First-principles data

According to GGA-PBEsol, AlNbRu6 (P4/mmm) (+1.2% biaxial strain in the (001) plane) has a volume of 14 Å3/atom.
According to PBE+U, KFeSiO4 (Pna21, No. 33) has a volume of 16 Å3/atom.